Within transition-state theory on r²SCAN+rVV10, a single Mo adatom on 1L-MoTe2 (remark: this method missed its lab check on barriers; the adatom is metastable, as it's lower once it enters or rearranges the surface; functionals disagree on its spin) is found to have a rate per path of hopping in the easiest direction (25 °C) of 2.2e+09 s⁻¹, a rate per path of hopping in the easiest direction (100 °C) of 9.1e+09 s⁻¹, a rate per path of hopping in the easiest direction (250 °C) of 4.7e+10 s⁻¹ and a rate per path of hopping in the easiest direction (400 °C) of 1.2e+11 s⁻¹.
Within ωB97M-V with measured sublimation enthalpies, the reaction Rh(CH2CHCH2)3(g) + 9/2 N2H4(g) → Rh(s) + 9 HCN(g) + 12 H2(g) (remark: this method missed its lab check) is found to have a reaction enthalpy at 298 K of 6.10 eV.
Within DFT (PBEsol), w-ZnO:Ca with Ca at 4.17% of cation sites (0 GPa, one Zn46Ca2O48 quasirandom supercell, spatially uniform +P to −P switching through P6_3/mmc) (remark: the same calculation in r2SCAN+rVV10 missed its lab check; real films switch at far lower fields) is found to have an intrinsic coercive field from the path's steepest slope (forward) of 18.0 MV/cm and an intrinsic coercive field from the path's steepest slope (backward) of 18.5 MV/cm.
Within HSE06-D3(BJ)//r²SCAN+rVV10 with a ωB97M-V cluster correction, the reaction O-H* + MoO2Cl2 → O-MoO2Cl* + HCl (first ligand exchange) on Si(100)-(2×1) with each dimer carrying OH on one atom and H on the other, OH always on the same side of the row (A = 1.18 nm² per surface cell) (remark: r2SCAN+rVV10 missed its lab check on barriers) is found to have an activation barrier (from the adsorbed state) of 0.74 eV, a transition-state energy (relative to the separated reactants) of -0.34 eV, a reverse barrier (from the adsorbed products) of 0.23 eV and an overall barrier (largest rise from any state to a later one, desorption included) of 0.74 eV.
Within RPBE//PBE0-D3(BJ), the gas-phase reaction H2O2 → 2 OH (remark: not checked against measurements) is found to have a reaction enthalpy at 298 K of 206.0 kJ/mol.
Within r2SCAN meta-GGA, an O atom (neighbours Ga at 1.84 Å (which has 4 O), Zn at 1.94 Å (4 O), In at 2.08 Å (5 O); 3.46 Å from the defect) at an O vacancy (charge +2; the missing O was bonded to 3 In and 1 Zn; nearest metals Zn at 2.1 Å, In at 2.5 Å, In at 2.8 Å, In at 2.9 Å and Zn at 3.2 Å) in amorphous In-Ga-Zn oxide (In:Ga:Zn = 5:1:3) (remark: not checked against measurements; a learned potential made the glass; includes a lasting rearrangement of the glass; without the cell's charged background, about 0.2 eV higher per unit of positive charge; with the core hole its sign may differ) is found to have an initial-state O 1s binding-energy shift (relative to its element's mean in the defect-free film) of 0.49 eV and an initial-state O 1s binding-energy shift (relative to the same atom without the defect) of -0.40 eV.
Within rev-vdW-DF2, a CH2C(O)CHC(CH2)O surface species on NiSi(010) with Ni and Si in the outermost layer (axis lengths b < a < c) is found to have a net Bader charge on the adsorbate of -2.12 e, a work function change on adsorption (one adsorbate per 1.16 nm²) of -0.50 eV and a highest harmonic wavenumber of the adsorbate of 3144 cm-1.
the antipolar Pbca phase of Hf0.5Zr0.5O2 with Mg substituted on 3.12% of the cation sites and 1.56% of the O sites vacant for charge compensation (coherent with the (001) plane of the polar phase at -2% biaxial strain, in its own most stable orientation, one SQS supercell (Zr16Hf15MgO63)) was studied in DFT (PBEsol) (remark: not checked against measurements), where its energy relative to the polar Pca21 film equals -41.0 meV per formula unit.
the reaction Cu(dmap)2* → Cu(dmap)* + dmap* on Al-terminated θ-CuAl2(001) precovered with 15.9 Al per nm² (1.83 nm² cell, dmap: 1-dimethylamino-2-propoxide) was studied in RPBE//rev-vdW-DF2 (remark: an adsorbed state may be short-lived; the surface itself rearranges), where its activation barrier from the adsorbed reactant equals 0.29 eV.
Within ωB97M-V//ωB97X-D3(BJ), gaseous GeMe3(acac) (name: (acetylacetonato)trimethylgermane) (remark: not checked against measurements) is found to have a vertical ionization energy of 8.45 eV and an adiabatic ionization energy (the cation is in loosely held pieces) of 7.50 eV.
Within DD-PBE0, interstitial H in amorphous In-Ga oxide (In:Ga = 3:1) (180-atom sample no. 7, Fermi level at the conduction band minimum, against ½H2) (remark: a learned potential made the glass; the activation energy is too high, to judge by measurements) is found to have a lowest formation energy plus long-range migration barrier (charge +1) of 0.31 eV.
Within r2SCAN meta-GGA, a Ga atom (neighbours O at 1.83, 1.83, 1.85 and 1.91 Å; nearest metal Zn at 3.12 Å) in a-In–Ga–Zn–O with cation ratio In:Ga:Zn = 5:1:6 (quenched sample no. 1, free of defects) (remark: not checked against measurements; a learned potential made the glass) is found to have an initial-state Ga 1s binding-energy shift (relative to its element's mean in the defect-free film) of -0.17 eV.
Within r²SCAN + a Boltzmann size-effect model, Nb2B3 (Cmcm) ((111) single crystal, transport along [10-1], fully diffuse surface scattering (p = 0)) (remark: not checked against measurements; its bulk resistivity comes from a calculation that missed its lab check) is found to have a thin-film resistivity at 295 K (5 nm thick) of 17.9 μΩ cm, a thin-film resistivity at 295 K (10 nm thick) of 14.2 μΩ cm and a thin-film resistivity at 295 K (20 nm thick) of 12.2 μΩ cm.
The Ge-vacancy pair (Ge_{Al}–V_{N}) in wurtzite AlN (minimum-energy configuration at every charge state) was studied in HSE06 hybrid DFT (remark: not checked against measurements), where its lowest principal value of the elastic dipole (positive if it expands the crystal) (charge 0) equals -5.1 eV, its middle principal value of the elastic dipole (positive if it expands the crystal) (charge 0) equals -5.1 eV and its highest principal value of the elastic dipole (positive if it expands the crystal) (charge 0) equals 14.1 eV.
the gas-phase dissociation AlH3(NCMe)⁻ → AlH2(NCMe) + H⁻ (NCMe: acetonitrile) was studied in ωB97M-V//ωB97X-D3(BJ) (remark: not checked against measurements), where its dissociation energy at 0 K equals 3.14 eV.
one Al atom on free-standing monolayer h-BN with a 21.8° tilt boundary of pentagons and heptagons, with N-N bonds (where it lands from above, in a periodic sheet of 96 atoms) was studied in r²SCAN+rVV10 (remark: the cell has a second, opposite boundary), where its highest filled level relative to the vacuum (on the atom's side) equals -3.07 eV and its lowest empty level relative to the vacuum (on the atom's side) equals -2.23 eV.
Ge incorporated on the N sublattice in beta-Si3N4 (P6_3/m) (charge +3, on the N site with 3 Si at 1.73 to 1.74 Å, atom: N with 4 Si at 1.85 to 1.87 Å, 4.5 Å from the defect) was studied in PBEsol ΔSCF on r²SCAN geometries (remark: such values missed their lab check), where its core-level N 1s binding-energy shift (relative to the same site in the perfect crystal) equals 2.81 eV and its core-level N 1s binding-energy shift (relative to the mean over N's sites in the perfect crystal) equals 2.90 eV.
Within rev-vdW-DF2, splitting of chemisorbed SiHI2 into adsorbed SiHI and an iodine adatom on Si-terminated Mo3Si(110) (remark: this method missed its lab check) is found to have an activation barrier from the adsorbed reactant of 0.20 eV.
The reaction RuCp2 → C10H9Ru* + H* (by C-H scission; RuCp2 = bis(cyclopentadienyl)ruthenium) at a full inhibitor layer of aniline (bound by aniline → C6H6N* + ½ H2; 1.9 per nm²) on bare (0001) face of ruthenium (1.57 nm² periodic slab, gas held at 10 Pa) was studied in transition-state theory on rev-vdW-DF2//r²SCAN+rVV10 (remark: not checked against measurements; assumes that the H is carried off; with estimated vibrations), where its log10 of the net rate per site in s⁻¹, ignoring competing reactions (150 °C) equals 4.0, its log10 of the net rate per site in s⁻¹, ignoring competing reactions (250 °C) equals 3.3 and its log10 of the net rate per site in s⁻¹, ignoring competing reactions (350 °C) equals 2.8.
Pca2₁ HfO2 with 18.8% Lu on cation sites, compensated by vacancies on 4.69% of O sites (zero stress, one Hf26Lu6O61 SQS supercell, best unconstrained minimum-energy path found for switching 32 f.u.) was studied in DFT (PBEsol) (remark: not checked against measurements; the polar phase is strongly distorted; a more distorted form of the stress-free polar phase is lower), where its switching barrier equals 64.6 meV per formula unit.
the gas-phase dissociative ionization e⁻ + GaMe3(NMe3) → GaMe3 + NMe3⁺ + 2 e⁻ was studied in B2GP-PLYP-D3(BJ)//ωB97X-D3(BJ) (remark: not checked against measurements), where its thermochemical threshold energy at 0 K equals 8.65 eV.
A Zn atom (bonded to 4 O; 2.86 Å from the defect) at interstitial H (charge -1; as a hydroxyl; nearest metals In at 2.5 Å, In at 2.5 Å, In at 2.6 Å, Zn at 2.9 Å and Ga at 3.1 Å) in amorphous-phase InGaZnO4 was studied in r2SCAN meta-GGA (remark: not checked against measurements; a learned potential made the glass; metals trap two of the electrons, and in HSE06 such forms are almost never as stable as charge +1; includes a lasting rearrangement of the glass; without the cell's charged background, about 0.2 eV higher per unit of positive charge; with the core hole its sign may differ), where its initial-state Zn 1s binding-energy shift (relative to its element's mean in the defect-free film) equals 0.35 eV and its initial-state Zn 1s binding-energy shift (relative to the same atom without the defect) equals 0.08 eV.
Within ωB97M-V without VV10//ωB97X-D3(BJ), gaseous TeMe(SMe) (name: (methanethiolato)(methyl)tellurium) (remark: not checked against measurements) is found to have a mean static electronic polarizability of 13.5 Å³.
the CH2C adsorbate on the Si termination of HfSi(210) (axis convention b < c < a) was studied in r²SCAN+rVV10//rev-vdW-DF2 (remark: the same calculation in rev-vdW-DF2 missed its lab check), where its formation energy (against CH4(g) and H2(g)) equals 2.34 eV.